Calculated properties

Ta2Ge (I4/mcm) by DFT (r2SCAN) -> superconducting energy gap 0.51 meV, relative spread of the superconducting gap 68 %, London magnetic penetration depth 68 nm, ξ 97 nm, γ (with electron-phonon mass enhancement) 6.9 mJ/(K² mol of formula units), N(E_F) for both spins 0.58 per eV per atom
AgZn2AlTe4 (I-42m, No. 121) by r2SCAN+rVV10 and r2SCAN -> C11 69.6 GPa, C12 41.6 GPa, C13 43.2 GPa, C33 68.4 GPa, C44 28.5 GPa, C66 28.2 GPa